Compound & Space group & Method & Result \\
\hline
intermetallic PdAuAl & P$\bar{1}$, triclinic & r²SCAN & 4d orbital population per Pd atom (occupied states) 9.4; DOS-weighted average of E − E$_F$ over occupied Pd 4d states -3.24 eV; 5d orbital population per Au atom (occupied states) 9.6; DOS-weighted average of E − E$_F$ over occupied Au 5d states -5.28 eV; 3p orbital population per Al atom (occupied states) 2.2; DOS-weighted average of E − E$_F$ over occupied Al 3p states -4.30 eV \\
intermetallic LaY$_2$Cu$_3$ & P4/mmm, tetragonal & r²SCAN & 3d orbital population per Cu atom (occupied states) 9.7; DOS-weighted average of E − E$_F$ over occupied Cu 3d states -3.12 eV \\
Na2Cu(AsO4)(CO3) & P21/m & r²SCAN & 4p orbital population per As atom (occupied states) 1.2; occupied As 4p band center relative to the valence band maximum -4.57 eV; 2p orbital population per O atom (occupied states) 4.9; occupied O 2p band center relative to the valence band maximum -2.65 eV \\
Ba5Nb3O3F20 & P63/m & r²SCAN & 2p orbital population per F atom (occupied states) 5.6; occupied F 2p band center relative to the valence band maximum -1.90 eV \\